Simulation summary

DD-PBE0 gives substitutional F at the O site in amorphous Ga<sub>2</sub>O<sub>3</sub> (at the oxygen site whose three bonds to gallium measured 1.81, 1.87 and 1.92 Å before defect formation) (remark: a learned potential made the glass; not checked against measurements; one site in one model) a reaction energy for filling the oxygen vacancy with ½F<sub>2</sub> (charge state 0 → +1, Fermi level at the CBM, negative if favorable) of -3.20 eV and a reaction energy for filling the oxygen vacancy with ½F<sub>2</sub> (charge state +2 → +1, Fermi level at the CBM, negative if favorable) of -5.36 eV.

PBE0-D3(BJ)//ωB97X-D3(BJ) predicts that the gas-phase DEA channel TeCl(SH) + e⁻ → TeCl + SH⁻ (remark: not checked against measurements) has a 0 K thermochemical threshold energy of 0.09 eV.

r2SCAN ΔSCF on HSE06 geometries gives a C atom (bonded to 4 Si at 1.80 to 1.88 Å; 2.6 Å from the defect's centre; 1.5 Å into the 4H-SiC from the interface at the Si face (0001) of 4H-SiC) at a C dangling bond (backed by three Si, a C adatom on the hollow site) (charge -1; 0.4 Å into the amorphous SiO2 from the interface at the Si face (0001) of 4H-SiC) in a stack of SiO2 on the polar faces of 4H-SiC (model 3) (remark: atoms' shifts narrowly missed their lab check; one small model of the interface) a shift in the carbon 1s core-electron binding energy from its mean inside the pristine 4H-SiC of -1.30 eV.

transition-state theory on rev-vdW-DF2//r2SCAN+rVV10 gives bis(ethylbenzene)molybdenum adsorbed on a full inhibitor layer of (dimethylamino)trimethylsilane (bound by SiMe3(NMe2) + H* → SiC3H9* + C2H7N; 2.7 per nm²) on amorphous Al2O3 with 7.2 OH per nm² (1.11 nm² cell, gas at 10 Pa) (remark: not checked against measurements; crowded by its periodic images; one patch of a glass that a learned potential made; the slab has a lower form; with estimated vibrations) a log10 θ<sub>eq</sub> of the intact molecule at 250 °C, neglecting reactions of -8.1.